| formula | symmetry | system | functional | result |
|---|---|---|---|---|
| hexagonal TiPdGe | P-62m | (10-10) face, 7.6 Å film | DFT-PBEsol | avg. NN distance r<sub>NN</sub> 2.532 Å; height difference between the highest and lowest nuclei in the film 6.138 Å; shortest interatomic distance 2.442 Å |
| gamma-TiCu | - | (100) face, 6.2 Å film | DFT-PBE | avg. NN distance r<sub>NN</sub> 2.568 Å; height difference between the highest and lowest nuclei in the film 4.645 Å; shortest interatomic distance 2.548 Å |
| cubic VNiSi | F-43m | (110) face, 5.8 Å film | DFT-PBE | avg. NN distance r<sub>NN</sub> 2.317 Å; height difference between the highest and lowest nuclei in the film 3.963 Å; shortest interatomic distance 2.287 Å |
| trigonal In<sub>6</sub>AsP<sub>2</sub>Sb<sub>3</sub> | P31m | (10-10) face, 20.1 Å film | DFT-PBE | avg. NN distance r<sub>NN</sub> 2.662 Å; height difference between the highest and lowest nuclei in the film 18.97 Å; shortest interatomic distance 2.526 Å |
| zinc-blende AlP | F-43m | (110) surface, 7.7 Å film | DFT-PBEsol | avg. NN distance r<sub>NN</sub> 2.335 Å; height difference between the highest and lowest nuclei in the film 6.202 Å; shortest interatomic distance 2.326 Å |
| trigonal ScAlN<sub>2</sub> | P3m1 | (11-20) face, 8.3 Å film | DFT-PBE | avg. NN distance r<sub>NN</sub> 1.913 Å; height difference between the highest and lowest nuclei in the film 6.928 Å; shortest interatomic distance 1.818 Å |
| rocksalt strontium monoselenide | - | (110) face, 15.4 Å film | DFT-PBEsol | avg. NN distance r<sub>NN</sub> 3.044 Å; height difference between the highest and lowest nuclei in the film 13.17 Å; shortest interatomic distance 2.979 Å |
| orthorhombic titanium(IV) oxide (TiO<sub>2</sub>) | Pnma | (010) face, 7.5 Å film | DFT-PBE | avg. NN distance r<sub>NN</sub> 1.826 Å; height difference between the highest and lowest nuclei in the film 6.082 Å; shortest interatomic distance 1.820 Å |
| K2Te | Fm-3m | (111) surface, 14.3 Å film | DFT-r2SCAN | avg. NN distance r<sub>NN</sub> 3.529 Å; height difference between the highest and lowest nuclei in the film 11.70 Å; shortest interatomic distance 3.516 Å |
| FePt | R-3m | (11-20) surface, 6.7 Å film | DFT-PBEsol | avg. NN distance r<sub>NN</sub> 2.565 Å; height difference between the highest and lowest nuclei in the film 5.269 Å; shortest interatomic distance 2.498 Å |
| HfSnPt<sub>2</sub>S<sub>8</sub> | - | two-dimensional crystal | DFT-r2SCAN | avg. NN distance r<sub>NN</sub> 2.429 Å; z<sub>max</sub> − z<sub>min</sub> of the atomic positions 2.863 Å; length of lattice vector a 7.210 Å; b 12.25 Å; average nearest-neighbor distance around Hf (CN = 6) 2.553 Å; average nearest-neighbor distance around Sn (CN = 6) 2.553 Å |
| orthorhombic Sn<sub>3</sub>Se<sub>2</sub>Te | Immm | (100) face, 6.5 Å film | DFT-r2SCAN | avg. NN distance r<sub>NN</sub> 2.914 Å; height difference between the highest and lowest nuclei in the film 4.366 Å; shortest interatomic distance 2.842 Å |
| MnGa | - | thin (101)-oriented layer, about 9 Å thick ({111} on the underlying cubic axes), with Sn for the outermost Ga | DFT-PBE | avg. NN distance r<sub>NN</sub> 2.615 Å; z<sub>max</sub> − z<sub>min</sub> of the atomic positions 7.574 Å; first-neighbor distance from a substitutional site to the film's host atoms 2.711 Å |
| hexagonal ReRu<sub>3</sub> | P6<sub>3</sub>/mmc | (0001) face, 6.4 Å film | DFT-PBEsol | avg. NN distance r<sub>NN</sub> 2.575 Å; height difference between the highest and lowest nuclei in the film 4.128 Å; shortest interatomic distance 2.563 Å |
| rhombohedral scandium(III) oxide (Sc<sub>2</sub>O<sub>3</sub>) | R-3c | (0001) face, 4.7 Å film | DFT-PBEsol | avg. NN distance r<sub>NN</sub> 1.946 Å; height difference between the highest and lowest nuclei in the film 3.401 Å; shortest interatomic distance 1.909 Å |
| monoclinic Sc<sub>2</sub>InN<sub>3</sub> | C2/m | (100) face, 13.6 Å film | DFT-PBEsol | avg. NN distance r<sub>NN</sub> 2.219 Å; height difference between the highest and lowest nuclei in the film 11.31 Å; shortest interatomic distance 2.163 Å |
| rocksalt scandium monosulphide | - | (110) face, 7.3 Å film | DFT-PBEsol | avg. NN distance r<sub>NN</sub> 2.510 Å; height difference between the highest and lowest nuclei in the film 5.667 Å; shortest interatomic distance 2.434 Å |
| orthorhombic PtCuO<sub>2</sub> | Pmna | (110) face, 4.9 Å film | DFT-PBEsol | avg. NN distance r<sub>NN</sub> 1.899 Å; height difference between the highest and lowest nuclei in the film 3.169 Å; shortest interatomic distance 1.849 Å |
| rhombohedral ScSbSe<sub>2</sub>Te | R3m | two-dimensional crystal, 3 layers | PBE+D3(BJ) | avg. NN distance r<sub>NN</sub> 2.795 Å; z<sub>max</sub> − z<sub>min</sub> of the atomic positions 25.96 Å; average spacing between neighboring layers 9.617 Å |
| monoclinic AlAsN<sub>2</sub>O | Cc | (010) face, 11.6 Å film | DFT-PBEsol | avg. NN distance r<sub>NN</sub> 1.731 Å; height difference between the highest and lowest nuclei in the film 10.20 Å; shortest interatomic distance 1.662 Å |
| Ta2AsP | Imm2 | (100) surface, 6.8 Å film | DFT-PBE | avg. NN distance r<sub>NN</sub> 2.496 Å; height difference between the highest and lowest nuclei in the film 5.444 Å; shortest interatomic distance 2.375 Å |
| wurtzite magnesium telluride | - | (10-10) face, 8.0 Å film | DFT-PBE | avg. NN distance r<sub>NN</sub> 2.739 Å; height difference between the highest and lowest nuclei in the film 5.860 Å; shortest interatomic distance 2.694 Å |
| rhombohedral Mg<sub>2</sub>CdZnO<sub>4</sub> | R-3m | (11-20) face, 7.7 Å film | DFT-PBEsol | avg. NN distance r<sub>NN</sub> 2.072 Å; height difference between the highest and lowest nuclei in the film 6.396 Å; shortest interatomic distance 1.985 Å |
| hexagonal RuRh | P-6m2 | (11-20) face, 4.0 Å film | DFT-PBEsol | avg. NN distance r<sub>NN</sub> 2.464 Å; height difference between the highest and lowest nuclei in the film 2.507 Å; shortest interatomic distance 2.385 Å |